In2AgLa3S8 (space group I-42d) | r²SCAN | density 4.80 g/cm³ | energy above competing phases 46 meV/atom | cohesive energy 4.69 eV/atom
KMoOCl2F3 (space group P-1) | rev-vdW-DF2 | density 2.94 g/cm³ | energy above competing phases 17 meV/atom
Pd2Fe3 (space group P4/mmm) | r²SCAN (remark: the magnetic order is undecided) | largest atomic moment 3.43 μB | magnetisation 1.64 T | size of the spin polarisation at Fermi level 61 % | lead of parallel spins over the best other order 4 meV per magnetic atom
Ag2CdSiS4 (space group I-42m) | r²SCAN | density 4.51 g/cm³ | energy above competing phases 14 meV/atom | cohesive energy 3.47 eV/atom
W2V2O11 (space group P-1), NSP calculation | r2SCAN+U | calculated least direct gap 1.64 eV
FeRh15O24 (space group P1) | r2SCAN+U | formation energy -1.02 eV/atom
Mg12Se2S21 (space group P3) | PBEsol | formation energy -0.97 eV/atom
NiCo7Fe8 (space group Pm-3m), transition: Curie | r2SCAN linear response, Monte Carlo | Curie temperature by linear response 2275 K
hafnium tungstate (space group C2/m), (001) surface | r²SCAN (remark: may be polar) | surface energy 1.98 J/m2
tin(IV) sulfide (space group P-3m1), temperature: 300 | Boltzmann equation in PET-MAD, on a structure that the potential relaxed and DFT didn't | mean lattice thermal conductivity at 300 K by the Boltzmann equation in a learned potential 10.06 W/(m K) | lattice thermal conductivity in its best direction at 300 K by the Boltzmann equation in a learned potential 14.88 W/(m K) | lattice thermal conductivity in its worst direction at 300 K by the Boltzmann equation in a learned potential 0.41 W/(m K) | ratio of the best direction's lattice thermal conductivity to the worst's at 300 K by the Boltzmann equation in a learned potential 36.31 | mean lattice thermal conductivity with one isotope of each element at 300 K by the Boltzmann equation in a learned potential 10.22 W/(m K) | mean width of the phonons, as a share of their frequency, at 300 K by the Boltzmann equation in a learned potential 2.20 %
Sc3N2 (space group P-3m1) | r²SCAN | resistivity at 300 K of a square wire 8 nm wide in r2SCAN 29.7 μΩ cm
ZnThSbN (space group P4/nmm), temperature: 300 | Boltzmann equation in the hybrid HSE06 | mean width of the phonons, as a share of their frequency, at 300 K by the Boltzmann equation in HSE06 2.05 % | share of the lattice thermal conductivity that is tunnelling between modes at 300 K by the Boltzmann equation in HSE06 2.41 %
ScCsP2S6 (space group P312) | r2SCAN+rVV10 | bulk modulus 24 GPa
MnCuS2 (space group I-42d) | r²SCAN | density 4.00 g/cm³ | energy above competing phases 14 meV/atom | cohesive energy 3.95 eV/atom | states at Fermi level 0.45 per eV per atom
Cs3YBiSb (space group Pmmm) | HSE06 | calculated band gap 0.00 eV
Cu2Cs2GeSe4 (space group Fddd), temperature: 300 | Boltzmann equation in PET-MAD, on a structure that the potential relaxed and DFT didn't | mean lattice thermal conductivity at 300 K by the Boltzmann equation in a learned potential 0.46 W/(m K) | lattice thermal conductivity in its best direction at 300 K by the Boltzmann equation in a learned potential 0.71 W/(m K) | lattice thermal conductivity in its worst direction at 300 K by the Boltzmann equation in a learned potential 0.32 W/(m K) | ratio of the best direction's lattice thermal conductivity to the worst's at 300 K by the Boltzmann equation in a learned potential 2.20 | mean lattice thermal conductivity with one isotope of each element at 300 K by the Boltzmann equation in a learned potential 0.47 W/(m K) | mean width of the phonons, as a share of their frequency, at 300 K by the Boltzmann equation in a learned potential 4.88 %
Al3ZnAs3S (space group Pmn21) | HSEsol | electronic permittivity 7.59 | highest vibration at Γ, with the longitudinal shift 417 cm⁻¹
potassium pentavanadate (space group P-1) | HSE06 | calculated band gap 3.71 eV
Be3Ti2Ge (space group P63/mmc) | r²SCAN | bulk modulus 137 GPa
In2Si2O7 (space group C2/m) | G₀W₀@r2SCAN (with r2SCAN's spin-orbit coupling added) | calculated least direct gap by G0W0 with spin-orbit coupling 5.81 eV | calculated excess of the least direct gap over the band gap by G0W0 with spin-orbit coupling 0.06 eV
PtNiZnO4 (space group Imma), temperature: 300, grain: 50 | Boltzmann equation in PET-OMat, on a structure that the potential relaxed and DFT didn't | mean lattice thermal conductivity at 300 K by the Boltzmann equation in a learned potential 28.42 W/(m K) | lattice thermal conductivity in its best direction at 300 K by the Boltzmann equation in a learned potential 39.03 W/(m K) | lattice thermal conductivity in its worst direction at 300 K by the Boltzmann equation in a learned potential 20.40 W/(m K) | ratio of the best direction's lattice thermal conductivity to the worst's at 300 K by the Boltzmann equation in a learned potential 1.91 | mean lattice thermal conductivity with one isotope of each element at 300 K by the Boltzmann equation in a learned potential 29.07 W/(m K) | mean width of the phonons, as a share of their frequency, at 300 K by the Boltzmann equation in a learned potential 0.87 %
GaBa3S4Cl (space group Pnma), gap: HSE06, wavelength: 193, period: 100, width: 30, height: 150 | an index that was given by hand (remark: with an index that was given by hand) | wire-grid transmittance at 193 nm 28 % | film's refractive index n at 193 nm 2.21 | film's extinction coefficient k at 193 nm 1.16
In2CdHg (space group P4/mmm), (111) surface | r²SCAN | surface energy 0.34 J/m2
WIn2O4 (space group P-3m1) | HSE06 | formation energy -1.50 eV/atom
Sn2CuIr3Ta3NaSb2 (space group R3m), temperature: 300 | HSE06 | lattice thermal conductivity along c at 300 K by the Boltzmann equation in HSE06 2.73 W/(m K)
Al4Co8FeSc3 (space group I4/mmm) | PBEsol | density 6.47 g/cm³ | energy above competing phases 30 meV/atom | states at Fermi level 0.28 per eV per atom
Sc2Te (space group Pnma) | r²SCAN | magnetic moment 0.00 μB/atom
RbTcN2 (space group Cmce) | r²SCAN | shear modulus 16 GPa | Young's modulus 43 GPa
Sn5VO3 (space group P21) | r²SCAN | volume 23.9 Å³/atom
rock salt scandium mononitride | derived from AMSET without the carriers' screening of phonons (r2SCAN's bands fitted to HSE06's, with spin-orbit coupling), and from the phonons' Boltzmann equation (r2SCAN) | peak figure of merit with electrons at 900 K for the lattice scaled from 300 K 0.15
Pt3ScB (space group Cmm2) | a calculation of the electrons' pair interaction (RPA screening on LDA's bands, with Morel-Anderson retardation) | Coulomb repulsion μ* for phonons of 25 meV 0.07
InTaRu2 (space group Fm-3m) | r2SCAN+rVV10 | shear modulus 128 GPa | Young's modulus 327 GPa